Formula; Symmetry; Case; Functional; Remark; Result
Pt₅Ni₇(001); C2/m; 5.5 Å film; HSE06; -; calculated E_gap 0.00 eV
ordered Mg₀.₅Zn₀.₅La(110); Fm3̄m; 5.4 Å film; r2SCAN; -; calculated E_gap 0.00 eV
ordered Hf₀.₅Zr₀.₅NbS₄; C2/m; neutral sulfur vacancy (site 4 of 4), 24-atom cell, from the pure elements; MACE-MPA-0 (machine-learned potential); doubtful: it includes the strain energy of another functional's geometry; defect formation enthalpy ΔHf 2.81 eV
RhAgTe₄; P2/m; cadmium atom occupying a silver lattice site, 1 in 4; optPBE-vdW; doubtful: it includes the strain energy of another functional's geometry; substitutional energy -0.27 eV
Hf5SSe9; P3m1; neutral Cu interstitial, 60-atom cell; r2SCAN+D3(BJ)-ATM; doubtful; "total magnetic moment per cell 0.331 Bohr magnetons; largest atomic spin magnetic moment 0.041 Bohr magnetons"
Sr₂Ga₂Al(010); C2/m; 9.2 Å film; SOGGA; doubtful: it includes the strain energy of another functional's geometry; surface energy 0.89 J m⁻²
NbW₄CN₄; P3m1; boron atom occupying a nitrogen lattice site (site 2 of 4), 1 in 16; r2SCAN; -; "lattice parameter a 2.902 Å; c-axis lattice parameter 14.30 Å; ⟨d⟩ from the doped site to its 6 NNs 2.201 Å; ΔV/V (per-atom volumes) 0.408 %"
Si₂Se; Cmcm; nanosheet, 1 layer; r2SCAN; doubtful: it includes the strain energy of another functional's geometry; heat of formation -0.19 eV per atom
LaZn₃Si; I4mm; -; MACE-MPA-0 (machine-learned potential); -; bulk modulus B0 75 GPa
Cd4HgSe5; R3m; (11-20) surface, 6.5 Å film; PBEsol; -; surface energy 0.34 J m⁻²
CaCu₂Zn₃; P6/mmm; neutral zinc vacancy, 36-atom cell, from the pure elements; HSE06; doubtful: it includes the strain energy of another functional's geometry; defect formation enthalpy ΔHf 1.07 eV
HPbOI; Pnma; (010) surface, 6.3 Å film; HSE06; -; surface energy 0.21 J m⁻²
V6Mo; C2/m; (100) surface, 17.8 Å film; PET-MAD-S 1.6 (machine-learned potential); -; surface energy 3.13 J m⁻²
YGa₂Sb; P4/mmm; bismuth atom occupying an antimony lattice site, 1 in 8; r2SCAN-L; -; DOS within ~0.4 eV of EF 0.371 states/eV per atom
VMoPt₁₄; P4/mmm; neutral platinum vacancy (site 4 of 5), 32-atom cell; HSE06; -; largest atomic spin magnetic moment 1.850 Bohr magnetons
HfZr₂Ga₂; P4/mbm; -; r2SCAN; -; heat of formation -0.60 eV per atom
ordered Mg₀.₂₅Cd₀.₇₅O; Cmmm; neutral cadmium vacancy (site 1 of 2), 32-atom cell; LDA; -; calculated energy gap between occupied and unoccupied states 0.000 eV
CuBiSeTe; R3̄m; nanosheet, 1 layer; r2SCAN+rVV10; doubtful: it includes the strain energy of another functional's geometry; heat of formation -0.18 eV per atom
Y₂Rh₃Au; R3̄m; neutral yttrium vacancy, 24-atom cell, from the pure elements; r2SCAN+SOC; -; defect formation enthalpy ΔHf 1.98 eV
YSc₂Te₄; -; (001)-cut slab, about 13 Å thick (on the ordered crystal's own axes); HSE12s; -; DOS within ~0.2 eV of EF 0.457 states/eV per atom
ordered Sn₀.₇₅Ge₀.₂₅Se; Pm; copper atom occupying a germanium lattice site, 1 in 4; AK13; -; "calculated largest energy gap near the Fermi level 1.217 eV; calculated energy gap between occupied and unoccupied states 0.000 eV"
Fe₄PdNi₇; P1̄; -; HSE06; doubtful: it includes the strain energy of another functional's geometry; heat of formation -0.15 eV per atom
VCr₅Mo; P2₁/m; -; BEEF-vdW; -; average volume per atom 12.5 Å^3/atom
AuCu₅(101̄0); P6̄2m; 7.8 Å film; HSE06; -; calculated E_gap 0.00 eV